[GGA-PBEsol] HfMnRhNi (F4̄3m): density of states within about 0.2 eV of the Fermi energy = 0.833 states/eV per atom, mean magnitude of the group velocity on the Fermi surface = 3.548 10⁵ m/s, electron spin polarization in an energy window around EF = -16.98 %, largest single-site spin moment (m_max) = 3.591 Bohr magnetons